Simulation summary

When orthorhombic GaRuNi6 (Fmmm) is calculated with r2SCAN, the mean imaginary part of the interband dielectric function from 800 to 2500 nm is 61. When tetragonal Ta2HfSi2 (P4/mbm) is calculated with r2SCAN, the mean imaginary part of the interband dielectric function from 800 to 2500 nm is 40. We ran r2SCAN on monoclinic Ga5Pt2Sc5 (C2/m) and found that its mean imaginary part of the interband dielectric function from 800 to 2500 nm is 33. We ran r2SCAN on Ta2PdAl3 (P63/mmc) and found that its mean imaginary part of the interband dielectric function from 800 to 2500 nm is 40. When hexagonal GaNiNb (P63/mmc) is calculated with r2SCAN, the mean imaginary part of the interband dielectric function from 800 to 2500 nm is 29. We ran r2SCAN on orthorhombic IrCo3 (Cmmm) and found that its mean imaginary part of the interband dielectric function from 800 to 2500 nm is 41. We ran r2SCAN on tetragonal SnAgZr2 (P4/mmm) and found that its mean imaginary part of the interband dielectric function from 800 to 2500 nm is 28. We ran r2SCAN on tetragonal Sn2Ru2LaB (P4/mmm) and found that its mean imaginary part of the interband dielectric function from 800 to 2500 nm is 18. We ran r2SCAN on tetragonal AuCu6Rh (P4/mmm) and found that its mean imaginary part of the interband dielectric function from 800 to 2500 nm is 40. When Hf2C (P-3m1) is calculated with r2SCAN, the mean imaginary part of the interband dielectric function from 800 to 2500 nm is 21. When tetragonal SnPt2Hf2 (P4/mbm) is calculated with r2SCAN, the mean imaginary part of the interband dielectric function from 800 to 2500 nm is 32. We ran r2SCAN on La2YRh4As3 (P-4m2) and found that its mean imaginary part of the interband dielectric function from 800 to 2500 nm is 23.